Computed values

- gas-phase reaction Zr(OMe)3(OtBu) → Zr(OH)(OMe)3 + Me2C=CH2: PBE0-D3(BJ) (remark: not checked against measurements) one-step activation enthalpy at 298 K 246.4 kJ mol⁻¹, single-step entropy of activation, ΔS‡, at 298 K and 1 bar 4 J/(mol K)
- RuCp2 adsorbed on Al-terminated RuAl(100) precovered with 14.9 Al per nm², 1.61 nm² cell: optB88-vdW//rev-vdW-DF2 (remark: the same calculation in rev-vdW-DF2 missed its lab check on clean surfaces; the layer is metastable; it binds differently on the clean surface) adsorption energy difference from the bare surface (positive if weaker) -0.20 eV
- (774)[1-10] symmetric tilt CSL boundary (Σ = 57) in BCC Ta: r²SCAN largest interstitial void radius, measured to the nearest nucleus 2.12 Å
- self-trapped holes (a peroxide at charge +2) in amorphous InGaZnO4 (cooled at 270 K/ps), charge +2, as a peroxide ion, with O bonded to Zn at 1.99 Å, In at 2.19 Å, Zn at 2.21 Å, and O bonded to Ga at 1.86 Å, Zn at 1.96 Å: r²SCAN (remark: a learned potential made the glass; the holes would rather be in the valence band) internuclear separation of the bonded O–O pair 1.507 Å, highest harmonic wavenumber of the defect with the host atoms frozen 845 1/cm, average Bader effective charge of the O in question -0.71 e
- gas-phase DEA reaction RhF2Cl + e⁻ → RhF2 + Cl⁻: CCSD(T)//ωB97X-D3(BJ) (remark: not checked against measurements) thermochemical threshold E_th(0 K) -1.54 eV
- the aqueous oxidation of the Si-H bond of SiH(SiH3)2-H (a cluster model of silicon) by HO2⁻, 1 further explicit water, etchant at 1 mol/L, multistep oxidation: ωB97M-V/C-PCM//B3LYP-D4 (remark: this method missed its lab check; probably too high, as this functional overestimates saddles with a long O-O bond; with so few waters the separated reactants lie too high, so the etchant seems too reactive) free energy of activation ΔG_act (25 °C, max. rise from reactants or any prior minimum) 62.5 kJ mol⁻¹, log10 of the Eyring rate constant per bond (s⁻¹) at 25 °C and 1 M etchant 1.8
- Mo [Im-3m], C interstitial (C(i)): r²SCAN (remark: not checked against measurements) defect formation energy relative to the lowest-energy C site 0.00 eV
- wurtzite ZnO with Li on 4.17% of the cation sites and Ga on 4.17% of the cation sites, stress-free, one quasi-random Zn44Li2Ga2O48 cell: GGA-PBEsol (remark: not checked against measurements) a-axis length 3.224 Å, c lattice parameter 5.199 Å
- atomic N on NH-precovered Rh(111) (7.9 NH/nm²), 1.01 nm² cell: optB88-vdW//rev-vdW-DF2 (remark: the same calculation in rev-vdW-DF2 missed its lab check on clean surfaces) formation energy relative to NH3(g) and H2(g) 1.58 eV, adsorption energy difference from the bare surface (positive if weaker) 1.21 eV
- GaN, substitutional Ta impurity at the Ga site (Ta(Ga)), with the pure elements as reservoirs: HSE (remark: a hybrid suits this metal reservoir poorly; not checked against measurements) defect formation energy with E_F halfway between the VBM and CBM -0.76 eV, ground-state defect charge for E_F − E_V = E_g/2 2 e, formation energy at the VBM for charge state +2 -3.98 eV, formation energy at the VBM for charge state +1 -0.97 eV
- reactant complex of the gas-phase reaction Hf(MeCp)2(CH3)2 + HOSiH2OSiH2OH → Hf(OSiH2OSiH2OH)(MeCp)(CH3)2 + MeCpH, singlet; second reactant: a molecular model of a pair of neighbouring silanols; surface modeled: silica; MeCpH: 1-methylcyclopentadiene: r2SCAN-D4//ωB97X-D3(BJ) (remark: not checked against measurements) ΔH(298 K) relative to separated reactants -32.3 kJ mol⁻¹
- crystalline Si3Ge (P-4m2) with 3.8×10²⁰ cm⁻³ of Al impurities at 1.04% Si-site occupancy, ordered alloy, periodic array of neutral dopants, site beside 2 Si and 2 Ge, at the undoped r2SCAN lattice, site symmetry mm2, no spin-orbit coupling: r²SCAN (remark: the same calculation in HSE06 missed its lab check; another form is close in energy, and other methods may prefer it) hole optical effective mass along c from the rigid bands of the pristine host at equal carrier density 0.322 m₀, rigid-band in-plane (⊥ c) optical effective mass of the undoped host at the same hole density 0.325 m₀